| Crystal | Space group | Functional | Incompressibility [GPa] |
|---|---|---|---|
| BaRh$_{2}$Zn | R$\bar{3}$m | PET-OMAD-S (machine-learned potential) | 72 |
| MgNi$_{2}$Ga | P4/mmm | SevenNet-l3i5 (machine-learned potential) | 110 |